Calculated properties

Tl2MnZr2S6 (space group C2/m); r2SCAN+rVV10; average volume of thallium atoms by Bader partitioning: 29.6 Å^3; average volume of manganese atoms by Bader partitioning: 11.5 Å^3; average volume of zirconium atoms by Bader partitioning: 12.4 Å^3; average volume of sulfur atoms by Bader partitioning: 27.9 Å^3
zirconyl fluoride (space group No. 52); r2SCAN; energy above hull (E_hull): 123 meV per atom; cohesive energy (E_coh): 6.38 eV atom⁻¹; theoretical density: 3.36 g/cc
MnRuRhGa (space group F-43m); r2SCAN; plasma energy ħω_p: 3.53 eV; Fermi velocity vF (rms): 3.58 ×10⁵ m/s; ρ0λ product: 15.1 ×10⁻¹⁶ Ω m²
NbBiCa2O6 (space group No. 36); r2SCAN with spin–orbit coupling; magnitude of the valence-band spin splitting: 0.00 meV; SOC-induced conduction-band spin splitting: 69 meV
NaFeCmWO6 (space group P21); r2SCAN+U shifted to the HSE06 gap; principal refractive index at 589 nm (26° from a): 2.34; real part of the refractive index for E ∥ b at 589 nm: 2.40; principal refractive index at 589 nm (axis inclined 25° to c): 2.42
NiBaS2 (space group No. 129); r2SCAN; Weiss temperature: -283 K
Na3Rh2USe6 (space group C2/m); r2SCAN; abs(m_spin) on U (SOC): 2.02 μ_B
OsNa2K2O6 (space group No. 12); r2SCAN; mh* along b: 7.9 mₑ; hole effective mass at 18 degrees from the direction perpendicular to the bc plane: 13 mₑ; hole eff. mass (18° from c): 43 mₑ
hcp lithium metal (space group No. 194); r2SCAN; ρλ along the worst axis: 10.3 ×10⁻¹⁶ Ω m²
Mn2MoGeN (space group No. 123); r2SCAN; volume-normalized absorption cross section of a small nanosphere in water (400–700 nm): 15 μm²/μm³; volume-normalized absorption cross section of a small nanosphere in water (700–1350 nm): 5.1 μm²/μm³
Zn6Ag2Cu (space group No. 65); r2SCAN; average Bader charge of Cu: -0.21 e; average Bader charge of Ag: -0.28 e; average Bader charge of Zn: 0.13 e
BiSc4PTe2 (space group No. 10); r2SCAN; enthalpy of formation: -1.29 eV atom⁻¹
NpSrTl2F8 (space group No. 47); r2SCAN shifted to the HSE06 gap; refractive index along the a axis at 589 nm: 1.68; real part of the refractive index for E ∥ b at 589 nm: 1.67; RI at 589 nm (along c): 1.69
PtNi2S6 (space group No. 12); r2SCAN+rVV10; Ni 3d PDOS per atom integrated over occupied states: 8.4; occupied Ni 3d band center relative to the valence band maximum: -3.25 eV; Pt 5d PDOS per atom integrated over occupied states: 8.2; occupied Pt 5d band center relative to the valence band maximum: -4.50 eV; S 3p PDOS per atom integrated over occupied states: 4.4; occupied S 3p band center relative to the valence band maximum: -3.68 eV
Al3Ga2Ba3 (space group No. 194); r2SCAN (remark: metallic, and in good metals electrons carry most of the heat); Wiedemann–Franz electronic thermal conductivity at room temperature: 7.7 W m-1 K-1; Pugh's ductility index (B/G): 1.65; compressional wave velocity: 3.87 km s⁻¹; vt: 2.24 km s⁻¹; vm: 2.48 km s⁻¹; Debye temperature: 243 K; glass limit of κ_lat: 0.50 W m-1 K-1
Rb2PuCl6 (space group P63mc); r2SCAN+rVV10; enthalpy of formation: -2.29 eV atom⁻¹
C12H7FO3 (space group No. 2); r2SCAN+rVV10 shifted to the HSE06 gap; refractive index extrapolated to infinite wavelength: 1.88; optical permittivity ε_opt: 3.54; refractive index at 589 nm: 1.97; Δn (long-wavelength limit): 0.634; birefringence at a wavelength of 589 nm: 0.777; Abbe coefficient: 12
CaLaFeSnO6 (space group Pc); r2SCAN+U; average spin moment per Fe atom including induced moments: 5 μ_B
Mo3Te4Se2 (space group P-6m2); r2SCAN+rVV10; electron effective mass for density of states calculations: 1.5 mₑ; 300 K effective density of conduction-band states NC: 4.4e+19 per cm³; energy separation to the next conduction band: 0.89 eV; hole effective mass: 1.3 mₑ; hole DOS effective mass: 2.2 mₑ; Nv at room temperature: 8.4e+19 per cm³
CoSiB2O6 (space group No. 148); r2SCAN+U; magnetic ordering (Curie) temperature: 1.6 K; MFA critical temperature Tc: 2.6 K; Weiss temperature: 2.6 K; energy span of the magnon dispersion: 0.73 meV; spin-wave stiffness: 0.79 meV Å²; exchange stiffness: 0.01 pJ/m
Ni2Y2GeSi (space group No. 187); r2SCAN; shortest Ni–Ge bond length: 2.31 Å; shortest Ni–Si bond length: 2.31 Å; shortest Y–Ni bond length: 3.04 Å
Ni12U2P7 (space group No. 174); r2SCAN; shortest Ni–P bond length: 2.14 Å; shortest U–P bond length: 2.88 Å
PtPd6Zr (space group No. 123); r2SCAN; bulk modulus K: 193 GPa
Pb2Zr6O (space group No. 128); r2SCAN; Fermi-level DOS projected onto Zr 4d orbitals (per eV per Zr atom): 0.72; Fermi-level DOS projected onto Pb 6s orbitals (per eV per Pb atom): 0.012; Fermi-level DOS projected onto Pb 6p orbitals (per eV per Pb atom): 0.13; Fermi-level DOS projected onto O 2p orbitals (per eV per O atom): 0.073